{"compound": "amorphous TiO₂ surface bearing 4.1 OH groups per nm²", "system": "tetrakis(dimethylamido)titanium adsorbed on a full inhibitor layer of aniline (bound by aniline + OH* → C6H6N* + H2O; 2.7 per nm²), 1.46 nm² cell", "method": "transition-state theory on HSE06-D3(BJ)//r2SCAN+rVV10", "remark": "not checked against measurements; it binds more strongly between the inhibitors; one patch of a glass that a learned potential made; rates may be too high at low temperature; with estimated vibrations", "activation energy of non-dissociative desorption at 250 °C (Arrhenius) [eV]": 1.20, "log10 of the first-order rate constant for molecular desorption in s⁻¹ at 150 °C": 4.6, "log10 of the first-order rate constant for molecular desorption in s⁻¹ at 250 °C": 7.3, "log10 of the first-order rate constant for molecular desorption in s⁻¹ at 350 °C": 9.2}